Calculated properties

formula, space group, functional, result
As3NpZn3, R-3, DFT (r2SCAN), magnetisation 0.30 T
FeGaIrRu, F-43m, DFT (r2SCAN), magnetisation 0.91 T; spin polarisation at Fermi level 59 %